Calculated properties

r²SCAN gives titanium palladium germanide (TiPdGe) in No. 62 a resistivity times mean free path along worst axis of 198 ×10⁻¹⁶ Ω m². r²SCAN gives niobium rhodium telluride (Nb$_2$RhTe$_4$) in No. 12 a resistivity times mean free path along worst axis of 34.4 ×10⁻¹⁶ Ω m².